## tetragonal ScSiSe (P4/nmm, No. 129)
r2SCAN results
ρ: 4.47 g/cm³
energy relative to competing phases: 165 meV/atom
energy of cohesion: 4.87 eV per atom
density of states at the Fermi energy: 0.35 per eV per atom

## cubic SiS2 (I-43m, No. 217)
r2SCAN results
ρ: 1.86 g/cm³
energy relative to competing phases: 38 meV/atom
energy of cohesion: 4.25 eV per atom
experimental value: SiS2 (Ibam): cohesive energy 4.21 eV per atom (heats of formation); SiS2 (orthorhombic, Ibam): density 2.02 g/cm³

## orthorhombic NaSi2P3 (Cmc2_1, No. 36)
HSE06 results
net spin moment: 0.00 μB per atom

## tetragonal magnesium mercury silicide Mg4Hg2Si (P4/mmm, No. 123)
r2SCAN results
net spin moment: 0.00 μB per atom

## MnS (P63/mmc), (11-20) surface
r2SCAN results
E_vac − E_VBM: 5.54 eV

## 2H-GeSi
HSE06, on the structure from r2SCAN+rVV10 results
ε∞ (HSE06): 11.98

## orthorhombic Sb4TeS5 (Pmn2_1, No. 31)
r2SCAN+D4 results
rigidity modulus: 11 GPa
elastic modulus (E): 27 GPa

## monoclinic cesium cadmium telluride CsCdTe2 (P2_1/c, No. 14), (010) facet
r2SCAN+rVV10 results
remark: perhaps lowered by a distortion
surface formation energy: 0.18 J/m²

## monoclinic SrCa3Al2Ge2O12 (Pm, No. 6), (11-1) facet
r2SCAN+rVV10 results
surface formation energy: 1.26 J/m²

## hexagonal Pt-Ag-Be compound Pt2Ag2Be (P6_3/mmc, No. 194)
r2SCAN results
bulk modulus K: 162 GPa

## trigonal barium calcium phosphide Ba5CaP3 (P31m, No. 157)
r2SCAN, from the optical spectrum results
ħω_p (Drude): 1.82 eV

## cubic titanium cobalt boride Ti2Co21B6 (Fm-3m, No. 225)
r2SCAN results
remark: the magnetic order is undecided
net spin moment: 0.88 μB per atom

## orthorhombic MgSiP2 (Pna2_1, No. 33)
HSEsol results
ΔEf: -0.49 eV per atom

## monoclinic niobium sulfide NbS2 (C2/m, No. 12)
r2SCAN+rVV10 results
cell volume per atom: 19.5 Å³/atom

## triclinic Sr2EuMgSi2O8 (P-1, No. 2)
r2SCAN results
ρ: 4.98 g/cm³
energy relative to competing phases: 0 meV/atom
energy of cohesion: 6.06 eV per atom

## CsAg3Hg2SnAs4Se12 (P1)
r2SCAN+rVV10 results
energy relative to competing phases: 12 meV/atom

## monoclinic B4C (Cm, No. 8), (201) facet
r2SCAN results
remark: may be polar
surface formation energy: 3.62 J/m²

## Sc4Hf3Ge2N10 (P-3m1)
r2SCAN results
cell volume per atom: 11.7 Å³/atom

## Ta3Be2GaC (Fd-3m)
PBEsol results
ρ: 11.79 g/cm³
energy relative to competing phases: 42 meV/atom
density of states at the Fermi energy: 0.31 per eV per atom

## monoclinic magnesium chromium titanium oxide Mg2CrTi2O8 (P2_1/c, No. 14)
r2SCAN+U results
cell volume per atom: 10.1 Å³/atom

## MgBe3Te4 (I-42m)
r2SCAN results
ΔEf: -0.56 eV per atom

## monoclinic La3SbO3 (C2/c, No. 15)
r2SCAN results
ρ: 5.70 g/cm³
energy relative to competing phases: -27 meV/atom
energy of cohesion: 6.37 eV per atom

## orthorhombic Cs-Pb-Sn-Bi compound Cs2PbSnBi2 (Pnma, No. 62)
r2SCAN results
bulk modulus K: 8 GPa

## orthorhombic lithium beryllium aluminum sulfide LiBe2AlS4 (Pna2_1, No. 33)
Boltzmann equation in r2SCAN results
proportion of κL due to wave-like phonon tunnelling at 300 K (Boltzmann equation, r2SCAN): 1.05 %
κL anisotropy (max/min) at 300 K from the r²SCAN phonon BTE: 1.37
lattice thermal conductivity along the least conductive direction at 300 K (r2SCAN): 21.1 W/(m K)
⟨Γ/ω⟩ (phonon BTE, r2SCAN, 300 K): 0.65 %
average lattice thermal conductivity at 300 K from the Boltzmann transport equation with r2SCAN: 25.86 W/(m K)